DFT results

At the DFT (PBEsol) level, a Cd dopant on an Al site (site 2 of 4) in Mo3Al8 (space group C2/m) (1 in 24) shows a density of states within about 0.4 eV of the Fermi level of 0.306 states/eV per atom. According to N12, CaCu2Sb2O4Se2 (space group I4/mmm) has a density of states within about 0.4 eV of the Fermi level of 0.383 states/eV per atom.